First-principles data

## COSe (space group R3m), at 2 GPa
rev-vdW-DF2 results
harmonic mean of the directional hole effective masses: 1.750 m_0

## Zn5Mg2S5Se2 (space group R3m)
PBEsol results
harmonic mean of the directional hole effective masses: 0.404 m_0

## W3MoSe4Te4 (space group Cm)
optB88-vdW results
harmonic mean of the directional hole effective masses: 1.133 m_0

## PbCaP2O8 (space group C2/c)
r2SCAN-L results
harmonic mean of the directional hole effective masses: 2.045 m_0

## COTe (space group R3m), under 1 GPa pressure
optB88-vdW results
harmonic mean of the directional hole effective masses: 1.252 m_0

## TiPbSe3 (space group Amm2)
PBEsol results
harmonic mean of the directional hole effective masses: 0.765 m_0

## InAg2F5 (space group Cmcm)
r2SCAN results
remark: doubtful
harmonic mean of the directional hole effective masses: 3.719 m_0

## SnSi5C6 (space group R3)
r2SCAN+rVV10 results
harmonic mean of the directional hole effective masses: 0.628 m_0

## RuMn2C6N6 (space group P-31m)
r2SCAN results
remark: doubtful
harmonic mean of the directional hole effective masses: 1.450 m_0

## CuGeF6 (space group P-1)
PBEsol results
remark: doubtful: the gap is so narrow that the bands may be inverted
harmonic mean of the directional hole effective masses: 7.339 m_0

## VMnLi4As3O12 (space group P1)
PBEsol+U results
remark: doubtful
harmonic mean of the directional hole effective masses: 6.171 m_0

## AgRbCsP (space group P21/m)
rSCAN results
harmonic mean of the directional hole effective masses: 1.544 m_0